Formula	Symmetry	Case	Theory	Remark	Result
tantalum mononitride	P-6m2	random distribution of Al on the Ta sublattice, 11.8 defects per 100 lattice sites, i.e. 24% of the Ta sublattice, static lattice, directionally averaged	LDA + Kubo-Greenwood on PBEsol geometries	not checked against measurements; unreliable and perhaps mostly an artifact, as the method gives even the perfect crystal a sizable resistivity; the host has few or slow carriers, so it may be off severalfold	residual resistivity 394 μΩ cm; residual resistivity per defect concentration 33 μΩ cm per % of sites
titanium	P63/mmc	random distribution of interstitial oxygen, defect-to-lattice-site ratio 12.0:100, frozen ions, orientationally averaged	r²SCAN + Kubo-Greenwood on PBEsol geometries	not checked against measurements	residual resistivity 104 μΩ cm; residual resistivity per defect concentration 8.7 μΩ cm per % of sites
ditantalum nitride	P-3m1	random distribution of Ti on the Ta sublattice, 3.0 defects per 100 lattice sites, i.e. 5% of the Ta sublattice, static lattice, directionally averaged	PBEsol + Kubo-Greenwood	not checked against measurements; the extrapolation to zero broadening is over 20% unsure; may be somewhat high, as the method gives the perfect crystal a resistivity too	residual resistivity 3.7 μΩ cm; residual resistivity per defect concentration 1.2 μΩ cm per % of sites
iridium	Fm-3m	random distribution of Cu on the Ir sublattice, defect-to-lattice-site ratio 2.9:100, frozen ions, orientationally averaged	PBEsol + Kubo-Greenwood	not checked against measurements	residual resistivity 10.2 μΩ cm; residual resistivity per defect concentration 3.5 μΩ cm per % of sites
metallic rhodium	Fm-3m	random distribution of interstitial hydrogen, defect-to-lattice-site ratio 5.8:100, frozen ions, orientationally averaged	PBEsol + Kubo-Greenwood	not checked against measurements; the extrapolation to zero broadening is over 20% unsure; may be somewhat high, as the method gives the perfect crystal a resistivity too	residual resistivity 1.3 μΩ cm; residual resistivity per defect concentration 0.23 μΩ cm per % of sites
cobalt aluminide	Pm-3m	random distribution of cobalt vacancies, 2.8 defects per 100 lattice sites, i.e. 6% of the Co sublattice, static lattice, directionally averaged	PBEsol + Kubo-Greenwood	not checked against measurements; the extrapolation to zero broadening is over 20% unsure	residual resistivity 41.1 μΩ cm; residual resistivity per defect concentration 15 μΩ cm per % of sites
molybdenum disilicide	I4/mmm	random distribution of P on the Si sublattice, 5.8 defects per 100 lattice sites, i.e. 9% of the Si sublattice, static lattice, directionally averaged	r²SCAN + Kubo-Greenwood on PBEsol geometries	not checked against measurements; over 15% unsure, as the sampled cells differ; the extrapolation to zero broadening is over 20% unsure; the cells have too few levels near the Fermi level for a sure extrapolation; the host has few or slow carriers, so it may be off severalfold	residual resistivity 47.2 μΩ cm; residual resistivity per defect concentration 8.1 μΩ cm per % of sites
Mo80P20 in the amorphous state	-	melt-quench model, fixed atomic positions	r²SCAN + Kubo-Greenwood on PBEsol geometries	this method missed its lab check on glasses; a learned potential made the glass	residual resistivity 131 μΩ cm
scandium trialuminide	Pm-3m	chemical (antisite) disorder, LRO parameter 0.00, ordered = 1, random = 0, no phonons, orientation-averaged	r²SCAN + Kubo-Greenwood on PBEsol geometries	not checked against measurements; the lattice partly rebuilt itself on relaxing; a cell changed shape, which a film might not allow	residual resistivity 98.9 μΩ cm
tantalum metal	Im-3m	random distribution of P on the Ta sublattice, defect-to-lattice-site ratio 12.0:100, frozen ions, orientationally averaged	PBEsol + Kubo-Greenwood	not checked against measurements; the lattice partly rebuilt itself on relaxing	residual resistivity 90.0 μΩ cm; residual resistivity per defect concentration 7.5 μΩ cm per % of sites
titanium mononitride	Fm-3m	random distribution of H on the N sublattice, 2.9 defects per 100 lattice sites, i.e. 6% of the N sublattice, static lattice, directionally averaged	LDA + Kubo-Greenwood on PBEsol geometries	not checked against measurements	residual resistivity 39.8 μΩ cm; residual resistivity per defect concentration 14 μΩ cm per % of sites
Al1 Au1	P21/m	chemical (antisite) disorder, LRO parameter 0.76, ordered = 1, random = 0, no phonons, orientation-averaged	r²SCAN + Kubo-Greenwood on PBEsol geometries	not checked against measurements; the perfect host distorts too; a cell changed shape, which a film might not allow	residual resistivity 59.3 μΩ cm
rhodium aluminide	Pm-3m	random distribution of interstitial carbon, defect-to-lattice-site ratio 6.1:100, frozen ions, orientationally averaged	LDA + Kubo-Greenwood on PBEsol geometries	not checked against measurements; a cell changed shape, which a film might not allow	residual resistivity 84.6 μΩ cm; residual resistivity per defect concentration 14 μΩ cm per % of sites
Cu	Fm-3m	randomly placed Ru atoms on Cu sites, 2.9 per 100 lattice sites, atoms at rest, averaged over directions	PBEsol + Kubo-Greenwood	not checked against measurements; over 15% unsure, as the sampled cells differ	residual resistivity 23.3 μΩ cm; residual resistivity per defect concentration 8.1 μΩ cm per % of sites
Al1 Ir1	Pm-3m	random distribution of interstitial nitrogen, defect-to-lattice-site ratio 2.8:100, initial position set by a DFT site search, no thermal displacements, directional average	PBEsol + Kubo-Greenwood	not checked against measurements; over 15% unsure, as the sampled cells differ; the extrapolation to zero broadening is over 20% unsure; spin-orbit coupling, which is left out, would probably raise it; the interstitials may not be on their most stable site; another site could change it twofold or more; many interstitials left their starting site	residual resistivity 60.4 μΩ cm; residual resistivity per defect concentration 21 μΩ cm per % of sites
tantalum monocarbide	Fm-3m	random distribution of W on the Ta sublattice, 12.0 defects per 100 lattice sites, i.e. 24% of the Ta sublattice, static lattice, directionally averaged	r²SCAN + Kubo-Greenwood on PBEsol geometries	not checked against measurements; over 15% unsure, as the sampled cells differ	residual resistivity 39.1 μΩ cm; residual resistivity per defect concentration 3.3 μΩ cm per % of sites
dimolybdenum nitride	I41/amd	random distribution of Cl on the N sublattice, 3.1 defects per 100 lattice sites, i.e. 9% of the N sublattice, static lattice, directionally averaged	PBEsol + Kubo-Greenwood	not checked against measurements; the perfect host distorts too; even the perfect host changes shape in PBEsol, so it may not keep this structure; not fully relaxed	residual resistivity 92.1 μΩ cm; residual resistivity per defect concentration 29 μΩ cm per % of sites
Al3 Pt2	P-3m1	chemical (antisite) disorder, LRO parameter 0.75, ordered = 1, random = 0, no phonons, orientation-averaged	LDA + Kubo-Greenwood on PBEsol geometries	not checked against measurements; spin-orbit coupling, which is left out, would probably raise it	residual resistivity 110 μΩ cm
Al3 Ni2	P-3m1	random distribution of Ni on the Al sublattice, 12.0 defects per 100 lattice sites, i.e. 20% of the Al sublattice, static lattice, directionally averaged	r²SCAN + Kubo-Greenwood on PBEsol geometries	not checked against measurements	residual resistivity 70.3 μΩ cm; residual resistivity per defect concentration 5.9 μΩ cm per % of sites
titanium monosilicide	Pnma	random distribution of silicon vacancies, 3.1 defects per 100 lattice sites, i.e. 6% of the Si sublattice, static lattice, directionally averaged	PBEsol + Kubo-Greenwood	not checked against measurements; may be somewhat high, as the method gives the perfect crystal a resistivity too; the host has few or slow carriers, so it may be off severalfold	residual resistivity 142 μΩ cm; residual resistivity per defect concentration 45 μΩ cm per % of sites
aluminum	Fm-3m	random distribution of Si on the Al sublattice, defect-to-lattice-site ratio 5.8:100, frozen ions, orientationally averaged	r²SCAN + Kubo-Greenwood on PBEsol geometries	not checked against measurements	residual resistivity 3.2 μΩ cm; residual resistivity per defect concentration 0.55 μΩ cm per % of sites
niobium trialuminide	I4/mmm	random distribution of niobium vacancies, D0₂₂ structure, 3.1 defects per 100 lattice sites, i.e. 12% of the Nb sublattice, static lattice, directionally averaged	PBEsol + Kubo-Greenwood	not checked against measurements; the true value may be far higher, owing to localization; the host has few or slow carriers, so it may be off severalfold	residual resistivity 451 μΩ cm; residual resistivity per defect concentration 140 μΩ cm per % of sites
zirconium trialuminide	I4/mmm	random distribution of Al on the Zr sublattice, D023 phase, concentration of 23% on the Zr sublattice, or 5.8 per 100 total lattice sites, no thermal vibrations, isotropic average	LDA + Kubo-Greenwood on PBEsol geometries	not checked against measurements	residual resistivity 105 μΩ cm; residual resistivity per defect concentration 18 μΩ cm per % of sites
zirconium mononitride	Fm-3m	random distribution of nitrogen vacancies, 2.9 defects per 100 lattice sites, i.e. 6% of the N sublattice, static lattice, directionally averaged	LDA + Kubo-Greenwood on PBEsol geometries	not checked against measurements	residual resistivity 32.0 μΩ cm; residual resistivity per defect concentration 11 μΩ cm per % of sites